formula, symmetry, theory, remark, formation energy [eV per atom]
tetragonal Hf3ZrTi2N6, P4/mmm, GGA-PBEsol, -, -1.87
rhombohedral HgPbF6, R-3, vdW-DF2, -, -1.83
monoclinic Pb2Ge3, C2/m, optB86b-vdW, doubtful: it includes the strain energy of another functional's geometry, 0.23
K2BaSnI6, R3, GGA-PBEsol, -, -1.43